First-principles data

According to r2SCAN meta-GGA, the (101) surface plane of SnCu2SrSe4 (I-4, tetragonal) has a surface energy γ of 0.21 J/m2.
According to r2SCAN meta-GGA, the (110) surface plane of antiperovskite PdFe3N has a surface energy γ of 2.07 J/m2.
At the r2SCAN+rVV10 level, the (001) surface plane of Zn5Y2Si (P21/m, monoclinic) shows a surface energy γ of 1.33 J/m2.
At the r2SCAN meta-GGA level, the (20-21) surface plane of ordered Ge0.75Si0.25O2 (P3221, trigonal) shows a surface energy γ of 1.18 J/m2.
At the r2SCAN meta-GGA level, the (150) surface plane of PdY (Cmcm, orthorhombic) shows a surface energy γ of 1.26 J/m2.
At the r2SCAN meta-GGA level, the (221) surface plane of Ga6Ra5O14 (Cmc21, orthorhombic) (remark: perhaps lowered by a distortion) shows a surface energy γ of 0.83 J/m2.
At the r2SCAN meta-GGA level, the (023) surface of Zr4AgN2 (Cmcm) shows a surface energy γ of 1.78 J/m2.
According to r2SCAN meta-GGA, the (331) surface plane of SnPd2Li (Fm-3m, cubic) has a surface energy γ of 1.01 J/m2.
At the DFT (PBEsol) level, the (331) surface plane of B32 InLi shows a surface energy γ of 0.58 J/m2.
According to r2SCAN meta-GGA, the (01-11) surface of Sc2AuZn16 (R3m) has a surface energy γ of 1.19 J/m2.
According to r2SCAN meta-GGA, the (10-1) surface plane of SrBa3Sb2O9 (P-1, triclinic) (remark: perhaps lowered by a distortion) has a surface energy γ of 1.09 J/m2.
At the r2SCAN meta-GGA level, the (10-11) surface of CdMo6Se8 (R-3) shows a surface energy γ of 0.30 J/m2.
According to r2SCAN meta-GGA, the (001) surface of TaNi3Ir4 (I4/mmm) has a surface energy γ of 2.49 J/m2.
According to r2SCAN meta-GGA, the (101) surface plane of InHg2CuS4 (I-4, tetragonal) has a surface energy γ of 0.45 J/m2.
According to r2SCAN meta-GGA, the (010) surface of ZrVMo (Imma) has a surface energy γ of 2.48 J/m2.
According to r2SCAN meta-GGA, the (10-11) surface plane of SnPbTe2 (R-3m, rhombohedral) has a surface energy γ of 0.25 J/m2.
At the DFT (PBEsol) level, the (110) surface plane of Ga2MgSiN4 (I-42m, tetragonal) shows a surface energy γ of 2.07 J/m2.
According to r2SCAN+rVV10, the (110) surface plane of SnHgTl2Se4 (I-42m, tetragonal) (remark: may be polar) has a surface energy γ of 0.65 J/m2.
At the r2SCAN+rVV10 level, the (001) surface plane of Bi3AsS3 (P21/m, monoclinic) shows a surface energy γ of 0.28 J/m2.
According to r2SCAN+D4, the (102) surface plane of Ag4Ta7PF48 (P1, triclinic) has a surface energy γ of 0.17 J/m2.
According to DFT (PBEsol), the (0001) surface of Hf2SnC MAX phase (P63/mmc) has a surface energy γ of 1.96 J/m2.
At the DFT (PBEsol) level, the (210) surface plane of orthorhombic MgGeN2 (Pna21, orthorhombic) (remark: may be polar) shows a surface energy γ of 1.94 J/m2.
According to r2SCAN meta-GGA, the (110) surface of SnGeO4 (P-421m) has a surface energy γ of 1.16 J/m2.
At the r2SCAN meta-GGA level, the (001) surface plane of Ga4Sr3 (Immm, orthorhombic) shows a surface energy γ of 0.40 J/m2.
According to r2SCAN meta-GGA, the (111) surface plane of GaBeTa (C2/m, monoclinic) has a surface energy γ of 2.44 J/m2.
According to r2SCAN meta-GGA, the (103) surface plane of Ga2TeS2 (I41md, tetragonal) has a surface energy γ of 0.57 J/m2.
According to r2SCAN+rVV10, the (01-11) surface of BaCoO2 (P3121) has a surface energy γ of 0.87 J/m2.
According to r2SCAN+rVV10, the (130) surface plane of BeGeAsP (Cc, monoclinic) has a surface energy γ of 1.24 J/m2.
At the r2SCAN meta-GGA level, the (20-21) surface of LaMgNi8B2 (P6/mmm) (no spin) shows a surface energy γ of 2.09 J/m2.
According to r2SCAN meta-GGA, the (310) surface plane of Cd2MgS3 (Cmc21, orthorhombic) has a surface energy γ of 0.49 J/m2.
At the r2SCAN meta-GGA level, the (001) surface plane of Hf15MnO32 (P1, triclinic) shows a surface energy γ of 1.69 J/m2.
According to r2SCAN meta-GGA, the (10-17) surface plane of W2Ta5 (R-3m, rhombohedral) has a surface energy γ of 2.86 J/m2.